DFT results

[OFR2] Ru2B3 (P63/mmc), +1.12% shear strain between [11-20] and [0001]: calculated band gap = 0.0 eV